NaLaTc2O8 in I-4
functional: r2SCAN
n-type DOS effective mass: 2.0 m0
300 K effective density of conduction-band states NC: 6.9e+19 per cm³
E(next same-spin CB) − E(lowest CB): 0.35 eV
opposite-spin CB edge relative to the overall CB minimum: 0.04 eV
effective hole mass: 15 m0
m*_DOS,h: 12 m0

Rb3Mg2US6 in C2/m
functional: r2SCAN+rVV10
n-type DOS effective mass: 5.6 m0
300 K effective density of conduction-band states NC: 3.3e+20 per cm³
E(next same-spin CB) − E(lowest CB): 0.01 eV
opposite-spin CB edge relative to the overall CB minimum: 0.37 eV
m*_DOS,h: 24 m0
effective density of states for holes at T = 300 K: 2.9e+21 per cm³

MgCd(NO2)4·2H2O in C2/c
functional: r2SCAN
n-type DOS effective mass: 12 m0
300 K effective density of conduction-band states NC: 1e+21 per cm³
ΔE to next CB: 0.00 eV
effective hole mass: 9.8 m0
m*_DOS,h: 12 m0
effective density of states for holes at T = 300 K: 1.1e+21 per cm³

Ca4NH5 in Immm
functional: r2SCAN
n-type DOS effective mass: 1.1 m0
300 K effective density of conduction-band states NC: 2.8e+19 per cm³
ΔE to next CB: 1.60 eV
effective hole mass: 9.7 m0
m*_DOS,h: 27 m0
effective density of states for holes at T = 300 K: 3.4e+21 per cm³

MgHgUI6 in P312
functional: r2SCAN+rVV10
n-type DOS effective mass: 7.9 m0
300 K effective density of conduction-band states NC: 5.6e+20 per cm³
E(next same-spin CB) − E(lowest CB): 0.01 eV
opposite-spin CB edge relative to the overall CB minimum: 1.00 eV
effective hole mass: 0.73 m0
m*_DOS,h: 0.48 m0

Sr3Ga2O6 in I4/mmm
functional: r2SCAN
n-type DOS effective mass: 0.43 m0
300 K effective density of conduction-band states NC: 7.1e+18 per cm³
ΔE to next CB: 1.56 eV
effective hole mass: 1.2 m0
m*_DOS,h: 2.3 m0
effective density of states for holes at T = 300 K: 8.5e+19 per cm³

AcCr(PO4)2 in P-3
functional: r2SCAN+U
n-type DOS effective mass: 13 m0
300 K effective density of conduction-band states NC: 1.2e+21 per cm³
E(next same-spin CB) − E(lowest CB): 0.00 eV
opposite-spin CB edge relative to the overall CB minimum: 0.69 eV
effective hole mass: 4.8 m0
m*_DOS,h: 7.3 m0

CsTl2MoCl8 in P2/m
functional: r2SCAN+U+rVV10
n-type DOS effective mass: 3.2 m0
300 K effective density of conduction-band states NC: 1.5e+20 per cm³
E(next same-spin CB) − E(lowest CB): 0.25 eV
effective hole mass: 1.6 m0
m*_DOS,h: 2.9 m0
effective density of states for holes at T = 300 K: 1.2e+20 per cm³